formula  system  functional  remark  result
substitutional W on an Ga site near the amorphous Al2O3/amorphous InGaZnO4 interface  0.6 Å into the amorphous InGaZnO4 from interface 2, at a site bonded to 5 O  HSE06 hybrid DFT  one site in one model; not converged with the cell's size; an unsure charge correction  spacing of the (q/q−1) and (q+1/q) charge transition levels, U_eff = ε(q/q−1) − ε(q+1/q), at q = +2 0.31 eV; spacing of the (q/q−1) and (q+1/q) charge transition levels, U_eff = ε(q/q−1) − ε(q+1/q), at q = +1 0.00 eV
germanium  nitrogen at a substitutional site next to aluminum at a substitutional site, at the measured lattice, charge -1, spin 1/2, about Cs symmetry, nucleus: N with 1 Al at 1.90 Å and 2 Ge at 1.94 to 1.95 Å, part of the defect, 2.87 Å from the atom with the most spin  r2SCAN on HSE06 geometries  this charge is never the stable one  site spin magnetisation (Voronoi-cell integration) 0.139 electrons
zircon-type ZrSiO4  nitrogen dopant on an oxygen site next to a fluorine dopant on an oxygen site, charge +1, spin 1/2, about Cs symmetry, nucleus: Zr with 6 O at 2.05 to 2.25 Å, 1 N at 2.30 Å and 1 F at 2.34 Å, 2.3 Å from the atom with the most spin  DD-PBE0 on HSE06 geometries  the isotropic part lacks core polarization  ⁹¹Zr anisotropic hyperfine coupling constant b (A∥ = a + 2b) 0.58 MHz
an O vacancy holding two H in amorphous In-Ga oxide (In:Ga = 1:2)  mean over sites  HSE06 + transition-state theory with r2SCAN prefactors  a learned potential made the glass; not checked against measurements; only 4 of 8 sites gave a value; a larger cell would probably lower r2SCAN's barrier at some sites  common logarithm of the lowest-barrier rate per second for one of two metal-bound H moving to form a hydroxyl, the other H staying on metal, q = 0, 100 °C 0.7; common logarithm of the lowest-barrier rate per second for one of two metal-bound H moving to form a hydroxyl, the other H staying on metal, q = 0, 250 °C 4.3; common logarithm of the lowest-barrier rate per second for one of two metal-bound H moving to form a hydroxyl, the other H staying on metal, q = 0, 400 °C 6.3